{"compound": "WMo₃VC₅", "space_group": "#38", "method": "PET-OMat-S (machine-learned potential)", "remark": "without LO-TO splitting", "highest Γ-point phonon frequency [1/cm]": 657}
{"compound": "TiCo₂P₂", "space_group": "#139", "method": "GGA-PBEsol", "remark": "without LO-TO splitting", "highest Γ-point phonon frequency [1/cm]": 542}